When a (110)-oriented B2 FeRh surface [Pm-3m] (12.6 Å film) is calculated with r2SCAN, the density of states within about 0.2 eV of the Fermi energy is 0.601 states/eV per atom, the spin polarization ratio near the Fermi energy is -70.51 % and the maximum local spin moment is 3.389 μ_B. We ran PBE on Ca2WSeO8 [I-4] and found that its bulk modulus B is 76 GPa.